crystal, case, method, remark, decadic logarithm of the reaction rate constant in cm³ per molecule per second at 100 °C in the high-pressure limit, decadic logarithm of the reaction rate constant in cm³ per molecule per second at 200 °C in the high-pressure limit, decadic logarithm of the reaction rate constant in cm³ per molecule per second at 300 °C in the high-pressure limit, decadic logarithm of the reaction rate constant in cm³ per molecule per second at 400 °C in the high-pressure limit
gas-phase conversion of GeH₃OH to GeH₂(OH)₂ via protonolysis by H₂O with release of H₂, -, transition-state theory with Eckart tunneling on CCSD(T)//ωB97X-D3(BJ), "the same calculation in ωB97M-V missed its lab check on rates; its basis overbinds saddles with such heavy atoms, so the barrier is probably too low", -37.1, -32.2, -28.9, -26.5
gas-phase protolysis Rh(MeCp)(chd) + HI → Rh(chd)I + MeCpH, "MeCpH: 1-methylcyclopentadiene, chd: 1,3-cyclohexadiene", transition-state theory with Eckart tunneling on PW6B95-D3(BJ)//ωB97X-D3(BJ), the same calculation in ωB97M-V missed its lab check on rates, -20.6, -19.2, -18.2, -17.5
gas-phase reaction CpRh(CO)2 + PH₃ → Rh(PH₂)(CO)₂ + C5H6, -, transition-state theory with Eckart tunneling on r2SCAN-D4//ωB97X-D3(BJ), the same calculation in ωB97M-V missed its lab check on rates, -26.8, -22.8, -20.8, -19.6
abstraction SiH(CH₃)₃(g) + CH₃(g) → Si(CH₃)₃(g) + CH₄(g), -, transition-state theory with Eckart tunneling on r2SCAN-D4//ωB97X-D3(BJ), -, -15.8, -15.2, -14.7, -14.3
gas-phase conversion of Hf(OH)₃I to Hf(OH)₄ via protonolysis by H₂O with release of HI, -, transition-state theory with Eckart tunneling on ωB97M-V//ωB97X-D3(BJ), this method missed its lab check on rates, -16.6, -15.9, -15.4, -15.0
the gas-phase ligand exchange MoHF5 + SiH4 → MoH2F4 + SiH3F, -, transition-state theory with Eckart tunneling on r2SCAN-D4//ωB97X-D3(BJ), not checked against measurements; a lower saddle may exist, -21.4, -19.7, -18.5, -17.7
gas-phase reaction Ru(C2H5)Cp(CO)2 + SiH3NHSiH3 → Ru(N(SiH3)2)Cp(CO)2 + C2H6, second reactant: a molecular model of an imide bridge; surface modeled: silicon nitride, transition-state theory with Eckart tunneling on PW6B95-D3(BJ)//ωB97X-D3(BJ), not checked against measurements; one step's saddle wasn't found in DFT, -42.3, -36.7, -33.0, -30.4
the gas-phase protolysis RuOF3I + HI → RuOF2I2 + HF, -, transition-state theory with Eckart tunneling on PW6B95-D3(BJ)//ωB97X-D3(BJ), the same calculation in ωB97M-V missed its lab check on rates, -18.0, -17.2, -16.5, -16.1
metathesis reaction BCl(CH₃)₂ + Al(CH₃)₃ → B(CH₃)₃ + Al(CH₃)₂Cl in the gas phase, -, transition-state theory with Eckart tunneling on PBE0-D3(BJ)//ωB97X-D3(BJ), "not checked against measurements; overstated, as the saddle lies below the reactants", -12.8, -13.3, -13.6, -13.7
gas-phase ligand exchange Rh(hfac)(CO)2 + SiH(CH3)3 → RhH(CO)2 + Si(CH3)3(OC(CF3)(CHC(CF3)(O))), hfac: hexafluoroacetylacetonate, transition-state theory with Eckart tunneling on ωB97M-V//ωB97X-D3(BJ), not checked against measurements, -28.1, -25.4, -23.6, -22.4
gas-phase protolysis Cu(iPr-amd) + (CH3)3CNH2 → Cu((CH3)3CNH) + HiPr-amd, "HiPr-amd: N,N'-diisopropylacetamidine, iPr-amd: N,N'-diisopropylacetamidinate", transition-state theory with Eckart tunneling on r2SCAN-D4//ωB97X-D3(BJ), "the same calculation in ωB97M-V missed its lab check on rates; in ωB97M-V at 300 °C it's limited by the products' separation, so only an upper bound; overstated, as the saddle lies below the reactants; the pair may be trapped as a complex", -16.9, -15.1, -13.9, -13.1
gas-phase conversion of RuOF₄ to RuO(CH₃O)F₃ via protonolysis by CH₃OH with release of HF, -, transition-state theory with Eckart tunneling on PBE0-D3(BJ)//ωB97X-D3(BJ), "the same calculation in ωB97M-V missed its lab check on rates; overstated, as the saddle lies below the reactants", -13.5, -13.6, -13.7, -13.7
the gas-phase abstraction In(CH3)3 + O → In(CH2)(CH3)2 + OH, -, transition-state theory with Eckart tunneling on PBE0-D3(BJ)//ωB97X-D3(BJ), "in ωB97M-V at 300 °C it's limited by collisions, so only an upper bound; overstated, as the saddle lies below the reactants; the pair may be trapped as a complex", -9.2, -9.2, -9.1, -9.1
vapor-phase oxidative addition (OA) step PtCl₂(CO) + SiHCl₃ → PtH(SiCl₃)Cl₂(CO), -, transition-state theory with Eckart tunneling on PW6B95-D3(BJ)//ωB97X-D3(BJ), "the same calculation in ωB97M-V missed its lab check on rates; overstated, as the saddle lies below the reactants; may be far slower at low pressure; another path may be far faster", -11.4, -12.3, -12.9, -13.3
homogeneous gas-phase silylation step WO₂Cl₂ + Si₂Cl₆ → WO₂(SiCl₃)Cl + SiCl₄, -, transition-state theory with Eckart tunneling on r2SCAN-D4//ωB97X-D3(BJ), not checked against measurements, -48.9, -42.0, -37.4, -34.2
gas-phase reaction EtCpRh(CO)2 + CH₃OH → Rh(CH₃O)(CO)₂ + EtCpH, EtCpH: 1-ethylcyclopentadiene, transition-state theory with Eckart tunneling on PW6B95-D3(BJ)//ωB97X-D3(BJ), the same calculation in ωB97M-V missed its lab check on rates, -33.1, -27.8, -24.9, -23.3